- gas-phase reaction Si(CH3)3(OCH3) + cyclo[NHSiH2NHSiH2] → Si(CH3)3(cyclo[NSiH2NHSiH2]) + CH3OH, second reactant: a molecular model of a silazane ring of two Si; surface modeled: silicon nitride: ωB97X-D3(BJ) (remark: a structure keeps a stray imaginary mode) activation entropy at 298 K and 1 bar relative to the separated reactants on the singlet surface -188.4 J/(mol K), vibrational zero-point component of Δ‡H on the singlet PES referenced to the separated reactants -2.6 kJ/mol
- Cu [Fm-3m], in shear on (110) along [1-10], other stresses relaxed: r2SCAN meta-GGA length of the most stretched Cu–Cu bond at 14% shear strain 2.643 Å, length of the most stretched Cu–Cu bond at 15.8% shear strain 2.661 Å, length of the most stretched Cu–Cu bond at 17.5% shear strain 2.678 Å
- Fe + Pd system (two neutral atoms in free space), lowest-energy state found, classical scattering from the repulsive branch, Fe incident on Pd at rest, as a function of laboratory energy: scalar-relativistic r2SCAN (remark: not checked against measurements) nuclear stopping cross section at 152 eV 265 eV Å², nuclear stopping cross section at 457 eV 504 eV Å², nuclear stopping cross section at 1525 eV 948 eV Å², nuclear stopping cross section at 4574 eV 1540 eV Å²
- Si2H6(ads) → 2 SiH3(ads) on Mo(110) with 5.3 preadsorbed Cl atoms per nm², slab cell with a surface area of 1.12 nm²: harmonic transition-state theory on optB88-vdW//rev-vdW-DF2 (remark: the same calculation in rev-vdW-DF2 missed its lab check on clean surfaces' barriers; the layer rearranges into a higher form than its reference, and a lower one may exist) log10 k_b (s⁻¹ per site, unit coverages) at 300 °C 2.9, log10 of the reactive sticking coefficient at 300 °C, neglecting site blocking by the layer 0.0
- SiO2(101) (α-cristobalite, 4.9 single silanols/nm²), band of the C-C stretch of CH bonded to two C and Hf (2 modes per cell) at the reacting site after the step O-H* + HfCp(NMe2)3 → O-Hf(C5H5)(NMe2)2* + HNMe2, 1.6 nm² per periodic cell: r2SCAN+rVV10 (remark: such values missed their lab check in r2SCAN+rVV10; the product may have lower forms) harmonic vibrational frequency of the band's lowest mode 1389 cm^-1, harmonic wavenumber of the highest mode in the band 1395 cm^-1
- amorphous indium gallium zinc oxide with an atomic ratio of In:Ga:Zn = 4:1:1, Zn atom (neighbours O at 1.90, 1.97 and 2.01 Å; H at 1.65 Å; nearest metal Ga at 2.89 Å; 1.65 Å from the defect) at interstitial H (charge -1; as H on metal; nearest metals Zn at 1.7 Å, Ga at 1.7 Å, Zn at 2.3 Å, Zn at 2.7 Å and Ga at 3.1 Å): LAK ΔSCF on r2SCAN geometries (remark: not checked against measurements; a learned potential made the glass; usually not the lowest form at this charge; without the cell's charged background, about 0.2 eV higher per unit of positive charge) Zn 2p core-level shift (CLS) from the mean Zn binding energy in the pristine film 0.09 eV
- SiBr2Cl2* → SiBr2Cl* + Cl* on the Si-terminated tetragonal MoSi2(112) surface: harmonic transition-state theory on RPBE//rev-vdW-DF2 log10 k_b (s⁻¹ per site, unit coverages) at 300 °C -6.1, log10 of the reaction probability per incident gas molecule at 300 °C -13.0
- Nb + Lu system (two neutral atoms in free space), lowest-lying state found, measured from the free-atom dissociation limit: scalar-relativistic ωB97M-V (remark: not checked against measurements) V(r = 0.8 Å) 579.1 eV, V(r = 0.9 Å) 348.5 eV, V(r = 1 Å) 211.3 eV, V(r = 1.1 Å) 130.2 eV, V(r = 1.2 Å) 81.52 eV, V(r = 1.3 Å) 51.41 eV